With optB88-vdW, we obtain for HfPtGe (Pnma) (on the lattice of WPtGe) a N(E) within ~0.4 eV of EF of 0.322 states/eV per atom.
With rSCAN, we obtain for Re3Pb (P4mm) a N(E) within ~0.4 eV of EF of 0.734 states/eV per atom.
Calculations on WV2S2Se4 (P3m1) (spins alternating (11-20) planes) with rev-vdW-DF2 yield a N(E) within ~0.4 eV of EF of 0.546 states/eV per atom, a largest local spin magnetic moment μ_spin of 0.001 Bohr magnetons and a ΔE with respect to the FM-initialized state of 32.96 meV per V atom.
With r2SCAN meta-GGA, we obtain for Ti3Ni4Ge4 (Immm) (-1% biaxial strain in the (001) plane) a N(E) within ~0.4 eV of EF of 0.545 states/eV per atom, a strain energy of 3.100 meV/atom and an average in-plane stress (σxx + σyy)/2 (tensile > 0) of -3.360 GPa.
Calculations on STe2 (Fmm2) with DFT-LDA (remark: doubtful) yield a N(E) within ~0.4 eV of EF of 0.360 states/eV per atom.
Calculations on Hf2Zr2Se7Te (Cm) (at 1.5 GPa) with vdW-DF-cx yield a N(E) within ~0.4 eV of EF of 0.168 states/eV per atom.
With r2SCAN meta-GGA, we obtain for Mn2IrCo2PdAl2 (Imma) a N(E) within ~0.4 eV of EF of 0.382 states/eV per atom, a near-EF spin polarization of 24.41 % and a largest local spin magnetic moment μ_spin of 3.531 Bohr magnetons.
Calculations on Au3Ag6In2 (C2/m) with HSE06 hybrid DFT yield a N(E) within ~0.4 eV of EF of 0.238 states/eV per atom.
With vdW-DF-cx, we obtain for Mn3Al2B2 (Cmmm) (no spin) a N(E) within ~0.4 eV of EF of 0.874 states/eV per atom.
Calculations on Ta6CrMo5 (Immm) with r2SCAN+SOC yield a N(E) within ~0.4 eV of EF of 0.809 states/eV per atom.
With GAM, we obtain for Pu3Al (P4mm) (+1.2% biaxial strain in the (001) plane) a N(E) within ~0.4 eV of EF of 2.426 states/eV per atom and a largest local spin magnetic moment μ_spin of 4.913 Bohr magnetons.
Calculations on Ni2Pd4Cu3Sn3 (P3m1) (at 6 GPa) with DFT (PBEsol) yield a N(E) within ~0.4 eV of EF of 0.458 states/eV per atom.
With DFT-LDA, we obtain for Ti2V6C4AsP3 (Cm) a N(E) within ~0.4 eV of EF of 0.416 states/eV per atom.
Calculations on Zr5Sb4 (P6_3/mcm) (-3% biaxial strain in the (11-20) plane, other dimensions held) with rSCAN yield a N(E) within ~0.4 eV of EF of 0.540 states/eV per atom.
With r2SCAN+SOC, we obtain for Ta2Ir5RuGe4 (I4/mmm) (+2.4% biaxial strain in the (001) plane) a N(E) within ~0.4 eV of EF of 0.567 states/eV per atom.
With optB88-vdW, we obtain for LaMnNP (P4/nmm) (no spin) a N(E) within ~0.4 eV of EF of 0.616 states/eV per atom.
Calculations on Nb3HfO8 (Pmmm) (+2% uniaxial strain along [100]) with vdW-DF-cx yield a N(E) within ~0.4 eV of EF of 0.516 states/eV per atom.
With DFT-LDA, we obtain for VCoGe (P4_2/mmc) a N(E) within ~0.4 eV of EF of 0.929 states/eV per atom.
Calculations on Cu4In3Bi (C2/c) with MVS yield a N(E) within ~0.4 eV of EF of 0.330 states/eV per atom.
Calculations on Ti4Ir2Si3Ge (Immm) with DFT (PBEsol) yield a N(E) within ~0.4 eV of EF of 0.562 states/eV per atom and an energy relative to the ordered Amm2 structure of -1.007 meV/atom.
Calculations on SrCaMgSi7 (P-4m2) with r2SCAN meta-GGA (remark: doubtful) yield a N(E) within ~0.4 eV of EF of 0.288 states/eV per atom.
With DFT (PBEsol), we obtain for Pt2CoPdNi4Si4 (Amm2) (+0.5% biaxial strain in the (001) plane) a N(E) within ~0.4 eV of EF of 0.366 states/eV per atom, a strain energy of 0.632 meV/atom and an average in-plane stress (σxx + σyy)/2 (tensile > 0) of 1.619 GPa.
Calculations on Ba3Tl2O6 (I4/mmm) (on the lattice of Ba3In2O6) with r2SCAN meta-GGA yield a N(E) within ~0.4 eV of EF of 0.059 states/eV per atom.
Calculations on WV2MoSe8 (Cm) with r2SCAN-L yield a N(E) within ~0.4 eV of EF of 0.408 states/eV per atom.